DFT results

DFT-r2SCAN run on orthorhombic In5Ag2Sr in Immm, (103) face finished: work function = 3.91 eV
r2SCAN+rVV10 run on monoclinic Au2Ca5 in C2/c, (11-1) face finished: work function = 2.90 eV
DFT-r2SCAN run on cubic Zr3Mg in Pm-3n, (210) face finished: work function = 3.73 eV
DFT (LDA) run on Ti6IrGa in Pm-3, (312) surface finished: work function = 3.90 eV
DFT-r2SCAN run on orthorhombic CuHf2Ge4 in Cmcm, (111) face finished: work function = 4.30 eV
DFT-r2SCAN run on BaHg2Sn2 in P4/nmm, (100) surface finished: work function = 3.66 eV
DFT-r2SCAN run on monoclinic BiSnPt2Ba in P21/m, (103) face finished: work function = 3.63 eV
DFT-r2SCAN run on CoOs3 in Pm-3m, (221) surface, no spin finished: work function = 4.88 eV
DFT-PBEsol run on rhombohedral Zr2Y2N3 in R-3m, (01-18) face finished: work function = 2.68 eV
r2SCAN+rVV10 run on cubic Pt2Sr in Fd-3m, (100) face finished: work function = 3.10 eV
DFT-r2SCAN run on TbNb6Sn6 in P6/mmm, (10-11) surface finished: work function = 4.32 eV
DFT-r2SCAN run on monoclinic IrCoLa2O6 in P21/c, (11-3) face finished: work function = 4.38 eV
DFT-PBEsol run on tetragonal CuLa4 in I4/m, (210) face finished: work function = 3.10 eV
DFT-r2SCAN run on tetragonal Rh2SrGe2 in I4/mmm, (116) face finished: work function = 3.52 eV
DFT-r2SCAN run on tetragonal Ga7Cu2Ir in P4/mnc, (112) face finished: work function = 4.35 eV
DFT-r2SCAN run on monoclinic InRhCa4 in C2/c, (010) face finished: work function = 3.00 eV